SevenNet-0 (machine-learned potential) predicts that ordered Zr<sub>0.5</sub>Ti<sub>0.5</sub>H (Pmmm) (+1% strain applied along the [010] axis) has a strain-induced change in total energy of 0.381 meV/atom and a σ<sub>uniaxial</sub> (tensile > 0) of 1.015 GPa. PET-OMat-S (machine-learned potential) predicts that As2 Ga3 N1 (Cc) has an average volume per atom of 18.9 Å3/atom. r²SCAN+rVV10 predicts that C1 Pb1 Sn1 Ti1 (Pmm2) (remark: doubtful: it includes the strain energy of another functional's geometry) has a formation energy of 0.34 eV atom⁻¹. LDA gives ordered Ge<sub>0.25</sub>Si<sub>0.75</sub>O<sub>2</sub> (Cmmm) (-1.6% equibiaxial strain in (001)) a harmonic mean of the directional hole effective masses of 1.162 m₀, a strain-induced change in total energy of 7.139 meV/atom and a mean in-plane stress (negative in compression) of -9.073 GPa. rSCAN gives C8 Si5 Zr3 (P-4) a m<sub>e</sub>* of 0.50 m₀. r2SCAN predicts that Bi1 Fe2 La1 O6 (R32) has an electronic density of states near the Fermi level (within about 0.2 eV) of 0.337 states/eV per atom, a near-E<sub>F</sub> spin polarization of -35.07 % and a highest spin moment of any atom of 3.745 μB. PBE predicts that Ca1 Cd2 O4 Zn1 (Pm) has an average volume per atom of 16.0 Å3/atom. PBEsol gives Cd3 Pd1 (Pm-3m) (at the lattice parameters of ZrCd<sub>3</sub>) an electronic density of states near the Fermi level (within about 0.2 eV) of 0.331 states/eV per atom, a ⟨v<sub>F</sub>⟩ of 11.60 10⁵ m/s, an isotropic shear modulus μ (Hill approximation) of 15.94 GPa, a VRH Young's modulus of 43.01 GPa, an elastic constant C<sub>11</sub> of 59.25 GPa and an elastic constant C<sub>12</sub> of 41.61 GPa. PBEsol predicts that Ce2HfO6 (P-3m1) (remark: doubtful) has a harmonic mean of the directional hole effective masses of 1.849 m₀. r²SCAN+rVV10 gives Ba1 Hf1 O7 Ti2 (Imma) a m<sub>e</sub>* of 0.93 m₀. r2SCAN predicts that SnSi3 (P3m1) (on the lattice of GeSi3) has a bulk modulus K of 126 GPa. r2SCAN gives Al2 Co1 Ni1 (Fm-3m) an average volume per atom of 11.7 Å3/atom. HSE06@PBE predicts that Ge3Si3N8 (Imm2) (+2.25% shear strain between [001] and [010]) has a computed band-gap energy of 3.21 eV. LDA predicts that ordered Sn<sub>0.5</sub>Ge<sub>1.5</sub>SiN<sub>4</sub> (Pm) (+1% equibiaxial strain in (001)) has a cell parameter a of 7.931 angstrom, a unit-cell parameter b of 3.089 angstrom, a unit-cell edge length c of 7.995 angstrom, a density of 4.921 g cm⁻³, an average nearest-neighbor distance ⟨d<sub>NN</sub>⟩ of 1.791 angstrom and a shortest Si nearest-neighbour distance of 1.737 angstrom. MS2 gives a two-dimensional structure of MoSe<sub>2</sub> (molybdenum(IV) selenide) (+2.25% equibiaxial in-plane strain) a harmonic mean of the directional hole effective masses of 0.561 m₀, a strain-induced change in total energy of 12.89 meV/atom and an avg. in-plane σ<sub>2D</sub> (tension > 0) of 2.962 N/m. PBEsol predicts that MgS (magnesium sulphide) (P6<sub>3</sub>mc) (-3% equibiaxial strain in (0001)) has a lattice strain perpendicular to the (0001) planes of 2.586 %.